When ZrWTi3C5 in R3m, rhombohedral is calculated with r2SCAN, the mean density of states in a window of roughly ±0.4 eV centred on EF is 0.243 states/eV per atom. We ran PBEsol on Mg3PtPd2Ga3 in P-62m and found that its heat of formation is -0.6 eV per atom. When the neutral antimony vacancy (site 1 of 3) in B6P2AsSb3 in P3m1, trigonal (48-atom cell, from the pure elements) is calculated with LDA (remark: doubtful: it includes the strain energy of another functional's geometry), the formation energy E_f is 4.9 eV. When a tantalum atom occupying a calcium lattice site in ordered Sr0.5Ca0.5RhGe in P4mm, tetragonal (1 in 4) is calculated with optB86b-vdW, the mean density of states in a window of roughly ±0.4 eV centred on EF is 0.556 states/eV per atom. We ran PET-OMat-S (machine-learned potential) on a cadmium atom occupying a palladium lattice site (site 3 of 3) in YPd6Cu6 in C2/m, monoclinic (1 in 12) and found that its ΔE_sub is 0.1 eV. We ran r2SCAN+D3(BJ) on HfZrS4 in P2/m and found that its average volume per atom is 23 Å^3/atom. When the (110) surface plane of double perovskite Ba2YOsO6 (5.9 Å film) is calculated with r2SCAN (remark: not the ground state), the mean nearest-neighbour distance is 2.101 Å, the vertical distance between the film's topmost and bottommost nuclei is 5.107 Å and the min. internuclear distance is 1.850 Å. We ran HSEsol on a neutral H interstitial in Ti2Si3 in Fmmm (30-atom cell) and found that its mean density of states in a window of roughly ±0.4 eV centred on EF is 0.258 states/eV per atom. When a tin atom occupying an iron lattice site (next to 4 Fe and 4 Ge) in D03 Fe3Ge (1 in 24) is calculated with r2SCAN+rVV10 (remark: doubtful: it includes the strain energy of another functional's geometry), the ΔE_sub is 1.7 eV. We ran PBEsol on neutral magnesium on the silicon site in MgLaCu2Si2 in C2/m, monoclinic (24-atom cell) (remark: doubtful: it relaxed to a cell whose proportions differ from the given one's by over 8%) and found that its mean density of states in a window of roughly ±0.4 eV centred on EF is 0.345 states/eV per atom. When NaAl2TaO6 in R-3, rhombohedral is calculated with PBEsol, the C44 is 59.37 GPa, the Voigt-Reuss-Hill Poisson ratio ν_VRH is 0.265, the longitudinal sound velocity vl (polycrystalline) is 6.912 km s⁻¹, the polycrystalline shear wave velocity is 3.909 km s⁻¹ and the ΘD (elastic) is 582.0 K. When the (0001) surface of VRh3 in P63/mmc (12.8 Å film) is calculated with OFR2, the vacuum work function is 5.0 eV. When TlInB2O6 in R-3, rhombohedral is calculated with LDA, the me* is 0.44 mₑ. We ran HSE06 on ordered YAl0.75Ga0.25O3 in P-1, triclinic and found that its mixing enthalpy with respect to Pnma YGaO3 and Pnma YAlO3 is 4.647 meV atom⁻¹. When Ni7Zn3 in C2/m is calculated with PBEsol, the a is 12.72 Å, the lattice parameter b is 3.584 Å, the cell length c is 4.969 Å, the ρ is 9.163 g cm⁻³, the mean nearest-neighbour distance is 2.454 Å and the β (conventional cell) is 103.8 deg. When a ruthenium atom occupying a niobium lattice site in lithium niobite (LiNbO2) (1 in 8) is calculated with HSE06, the calculated largest gap near EF is 1.043 eV and the calculated electronic gap between occupied and empty levels is 0.000 eV.